{"formula": "BaAl2Se4", "sg": "I422", "case": "gap: HSE06, wavelength: 589, thickness: 500", "xc": "an independent-particle absorption spectrum (r2SCAN+rVV10, shifted to HSE06's gap)", "Abbe number": 19.5}
{"formula": "Ba2CoH5", "sg": "I4mm", "xc": "r²SCAN", "largest atomic moment [μB]": 0.54, "magnetisation [T]": 0.00, "lead of parallel spins over the best other order [meV per magnetic atom]": -20}
{"formula": "LiCrVO4F", "sg": "P-1", "case": "element: Li", "xc": "r2SCAN+U", "mean binding energy of the Li [eV per atom]": 4.71, "mean voltage for removing all the Li [V]": 4.71, "swelling with the Li, against the emptied crystal [%]": 0.7, "energy above rivals with all the Li removed [meV per atom]": 87, "mean voltage of taking out all its Li [V]": 4.71}
{"formula": "Ca3In2As4", "sg": "Pnnm", "xc": "HSE06", "band gap by HSE06 [eV]": 0.86}
{"formula": "HfSe2", "sg": "P42/mnm", "xc": "r²SCAN", "net magnetic moment [μB/atom]": 0.00}
{"formula": "Magnéli phase V4O7", "experimental value": "band gap = 0.15 eV", "xc": "HSE06", "theoretical least direct gap [eV]": 1.54, "density [g/cm³]": 4.75}
{"formula": "TlMnF4", "sg": "C2/c", "xc": "r2SCAN+rVV10", "bulk modulus [GPa]": 41}
{"formula": "CoMnFe2O6", "sg": "R3", "xc": "r2SCAN+U", "formation energy [eV/atom]": -1.64}
{"formula": "CsMnBi", "sg": "P4/nmm", "xc": "r2SCAN+rVV10", "density [g/cm³]": 6.25, "energy above competing phases [meV/atom]": -35, "cohesive energy [eV/atom]": 2.66}
{"formula": "GdO(OH)", "sg": "R3m", "xc": "r2SCAN+rVV10", "density [g/cm³]": 5.96, "energy above competing phases [meV/atom]": 122, "cohesive energy [eV/atom]": 5.79}
{"formula": "Rb2AgCuF6", "sg": "Fm-3m", "xc": "r²SCAN", "net magnetic moment [μB/atom]": 0.00}
{"formula": "γ-Na2Ti3Cl8", "xc": "GGA-PBE", "theoretical band gap [eV]": 0.44}
{"formula": "Ba2CrOsO6", "sg": "Fm-3m", "xc": "r2SCAN+U", "largest atomic moment [μB]": 2.34, "magnetisation [T]": 0.00, "lead of parallel spins over the best other order [meV per magnetic atom]": -246.2}
{"formula": "InAlO3", "sg": "C2/m", "xc": "r²SCAN", "formation energy [eV/atom]": -2.54}
{"formula": "NaMnH3", "sg": "Pm-3m", "xc": "r²SCAN", "largest atomic moment [μB]": 3.28, "magnetisation [T]": 0.99, "size of the spin polarisation at Fermi level [%]": 53, "lead of parallel spins over the best other order [meV per magnetic atom]": 42}
{"formula": "In2PaF7", "sg": "C2/c", "xc": "HSE06 under pressure (with r2SCAN's cells and pressures)", "least direct HSE06 gap's slope with the logarithm of the volume [eV]": 2.86}
{"formula": "AgAuF6", "sg": "P21/c", "xc": "r2SCAN+rVV10", "volume [Å³/atom]": 15.2}
{"formula": "LuAgGa", "sg": "P-62m", "xc": "r²SCAN", "shear modulus [GPa]": 44, "Young's modulus [GPa]": 115}
{"formula": "Gd2Pd5Se2S6", "sg": "C222", "xc": "r²SCAN", "density [g/cm³]": 6.57, "energy above competing phases [meV/atom]": 38, "cohesive energy [eV/atom]": 4.46}
{"formula": "LuBiO3", "sg": "Pnma", "xc": "r2SCAN+rVV10", "density [g/cm³]": 9.27, "cohesive energy [eV/atom]": 5.71}
{"formula": "Tl2HgSnSe4", "sg": "C222", "xc": "r2SCAN+rVV10", "net magnetic moment [μB/atom]": 0.00}
{"formula": "Co2F3", "sg": "R-3c", "case": "element: Co", "xc": "r2SCAN+U+V", "mean U by linear response in r2SCAN [eV]": 4.72, "mean V to the ligands by linear response in r2SCAN [eV]": 0.02}
{"formula": "La2YTiO6", "sg": "P21/c", "xc": "r²SCAN", "formation energy [eV/atom]": -3.60}
{"formula": "YPt2Sn", "sg": "Fm-3m", "case": "(111)-oriented surface", "xc": "r²SCAN", "work function [eV]": 4.43}